ordered W0.2Mo0.8S1.6Se0.4 (No. 8), Re_{Mo} (site 3 of 4), 1 in 12 / r2SCAN+D3(BJ) / a-axis length: 5.532 angstrom / b: 3.194 angstrom / c: 31.17 angstrom / ⟨d⟩ from the doped site to its 6 NNs: 2.440 angstrom / change in average atomic volume: -0.217 %
Sn2Au2CuAg(010) (No. 67), 6.6 Å film / HSEsol (remark: doubtful: it includes the strain energy of another functional's geometry) / surface energy: 0.77 J m-2
PdCo2Fe2 (No. 139) / DFT (PBEsol) / elastic stiffness c13: 190.2 GPa / elastic stiffness c33: 257.1 GPa / elastic stiffness c44: 137.4 GPa / highest spin moment of any atom: 2.568 Bohr magnetons / ν_VRH: 0.319 / polycrystalline longitudinal sound velocity: 5.837 km/s
NaBaHgBi (F-43m), (110) surface, 8.5 Å film / DFT (PBEsol) / electron affinity χ: 3.05 eV